Within r2SCAN meta-GGA, an K atom inserted into amorphous HfAl2O5 (in charge state +1, mean value across supercells) (remark: a learned potential made the glass) is found to have a Bader charge of potassium (K) at the saddle point of the diffusion hop of 0.76 e, a net spin moment at the migration saddle point of 0.0 Bohr magnetons, a distance from K to its nearest atom at the transition state of migration of 2.27 Å and a strain energy of the amorphous host at the migration saddle point of 2.15 eV. amorphous Ta40W35Si25 with one Ta atom replaced by K (average over sites) was studied in r2SCAN meta-GGA (remark: a learned potential made the glass), where its q_Bader(K) equals 0.47 e, its V_B(K) equals 12.8 Å³, its local moment on the K atom equals 0 Bohr magnetons and its minimum interatomic distance to K equals 2.66 Å.